First-principles data

[DFT (r2SCAN)] CrN₄VZr₂(401̄) surface (Cm, no. 8): surface formation energy = 1.6 J/m2
[DFT (r2SCAN)] C₃₇W₃₅(101̄1) surface (P3m1, no. 156): surface formation energy = 3.7 J/m2
[DFT (r2SCAN)] barium orthoplumbate (Ba₂PbO₄) (Cmce, no. 64), (010) facet: surface formation energy = 0.6 J/m2
[DFT (r2SCAN)] Re3B4 (P63/mmc), (10-13) surface: surface formation energy = 2.6 J/m2
[DFT (r2SCAN)] VSbO4 (C2/c), (110) surface (remark: perhaps lowered by a distortion): surface formation energy = 0.2 J/m2
[DFT (r2SCAN)] molybdenum dinitride (MoN₂) (P6̄m2, no. 187), (101̄3) facet (remark: may be polar): surface formation energy = 2.4 J/m2
[DFT (r2SCAN)] CoNi₄Te₈(011̄2) surface (P3̄m1, no. 164), nonmagnetic calculation: surface formation energy = 0.4 J/m2
[DFT (r2SCAN)] AlVO3 (R-3), (2-1-13) surface: surface formation energy = 1.8 J/m2
[DFT (PBEsol)] Sc5Zr5N4 (P-3m1), (10-16) surface: surface formation energy = 1.5 J/m2
[DFT (r2SCAN)] Pd3Cu22Ag2Au9 (C2/m), (001) surface: surface formation energy = 0.8 J/m2
[DFT (r2SCAN)] InK₇Se₈Zn₄(101) surface (Pm, no. 6): surface formation energy = 0.3 J/m2
[DFT (r2SCAN)] In₄Pt₂Sc₅(110) surface (Pbam, no. 55): surface formation energy = 1.4 J/m2
[r2SCAN+rVV10] Al₂GaV(111) surface (I4/mmm, no. 139): surface formation energy = 2.0 J/m2
[r2SCAN+rVV10] AgRbTe(011̄) surface (P1̄, no. 2): surface formation energy = 0.3 J/m2
[DFT-LDA] Ca₂Pd₆Si(0001) surface (R3̄m, no. 166): surface formation energy = 1.5 J/m2
[DFT (r2SCAN)] Al₂Ru(101̄0) surface (P6₂22, no. 180): surface formation energy = 2.2 J/m2
[r2SCAN+rVV10] KBeAs (P63/mmc), (11-23) surface: surface formation energy = 0.7 J/m2
[DFT (r2SCAN)] LuHO (F-43m), (111) surface (remark: may be polar): surface formation energy = 1.2 J/m2
[DFT (r2SCAN)] monoclinic barium orthotitanate(102) surface: surface formation energy = 0.7 J/m2
[DFT (r2SCAN)] B₄NdOs(041) surface (Pbam, no. 55): surface formation energy = 2.1 J/m2
[DFT (r2SCAN)] Th3Pt4 (R-3), (14-50) surface: surface formation energy = 1.2 J/m2
[r2SCAN+rVV10] Ca₂MgTe₃(0001) surface (P6₃/mmc, no. 194): surface formation energy = 0.7 J/m2
[DFT (PBEsol)] HfZn(150) surface (Cmcm, no. 63): surface formation energy = 2.0 J/m2
[DFT (r2SCAN)] BaNaO₆SbSn(311) surface (F4̄3m, no. 216) (remark: may be polar): surface formation energy = 1.5 J/m2